Simulation summary

Task: estimate the r2SCAN+rVV10 result for the reaction Ti-O + NH3 → Ti-NH2 + H-O of one molecule with one Ti-O bond in amorphous TiSi2O6 (at one 1.93 Å bond picked as typical, with the attacked Ti bonded to 5 O, and the leaving O to 3 Ti at angles of 92° and 128° to the bond, with the molecule beside it, before it reacts) (remark: a learned potential made the glass; other bonds change too).
Answer: interatomic distance from the attacked Ti center to the leaving-group O 1.84 Å, Ti(attacked)–N(molecule) distance 3.29 Å, r(N_mol···H_transferred) 1.02 Å and interatomic distance between the departing O and the migrating H 2.92 Å

Task: estimate the r2SCAN+rVV10 result for the reaction Ti-O + CH3OH → Ti-OCH3 + H-O of one molecule with one Ti-O bond in a-TiO₂ (product, from one representative scissile bond (1.95 Å) with the attacked Ti centre bound to 6 O and the leaving-group O bound to 3 Ti at 107° and 135° to the scissile bond) (remark: a learned potential made the glass; other bonds change too; the attacked bond doesn't fully break).
Answer: interatomic distance from the attacked Ti center to the leaving-group O 2.28 Å, Ti(attacked)–O(molecule) distance 2.00 Å, r(O_mol···H_transferred) 2.95 Å and interatomic distance between the departing O and the migrating H 1.01 Å